Computed values

When GaZnAgTe3 in Cm, monoclinic is calculated with r2SCAN and r2SCAN+rVV10, the static dielectric constant ε0 is 11.8.
When CeSF in P4/nmm is calculated with r2SCAN+U (remark: without LO-TO splitting), the highest-frequency Γ mode without LO–TO splitting is 343 1/cm.
When Mg3CaSi4O12 in C2, monoclinic is calculated with r²SCAN (remark: signs depend on the cell's orientation), the piezoelectric coefficient d34 is -1.0 pC/N and the piezoelectric coefficient d36 is 0.0 pC/N.
We ran r²SCAN on double perovskite Ba2YSbO6 in Fm-3m and found that its electronic dielectric constant is 3.95, its ε0 − ε∞ is 17.8, its refractive index n is 1.99, its optical birefringence is 0.000, its below-gap reflectance is 0.109 and its high-frequency polarizability α∞ is 17.8 Å³ per formula unit.